Calculated properties

Compound; Space group; System; Theory; Lowest q = 0 optical phonon frequency ν_opt (minus sign if imaginary) [cm⁻¹]
HfWO5; Cc; -; SevenNet-l3i5 (machine-learned potential); 73.29
Ti2SiGe; Pmma; -; GGA-PBEsol; 86.87
HfNbO₄ (hafnium niobium oxide); P4/mmm; -; MACE-MPA-0 (machine-learned potential); -167.4
PdNi₃Si₈ (palladium nickel silicide); P4/mmm; -; MACE-MPA-0 (machine-learned potential); 27.17
intermetallic TiRu₂Al; P4/mmm; +3% strain along the [001] axis, no transverse cell relaxation; SevenNet-0 (machine-learned potential); 97.58
Rb2SnBr3I3; Fmm2; -; PET-MAD-S 1.6 (machine-learned potential); -30.64
GeSnSe4; -; sheet; PBE+D3(BJ); 68.02
B₂NAs; P6̄m2; at the lattice parameters of B₂NP; LDA; -425.0
NbSe₂ (niobium selenide); -; isolated sheet, biaxial strain ε∥ = -0.75%; GFN1-xTB (tight binding); 111.8
AsSbSeTe₂; -; isolated sheet; PET-OMAD-S (machine-learned potential); 42.42
CuPt-ordered GaInSb₂; -; biaxial ε∥ = -2.4%, (0001) plane; GGA-PBE; 33.21
PNbS4; I-4; +1% biaxial strain in the (001) plane; SevenNet-l3i5 (machine-learned potential); 68.88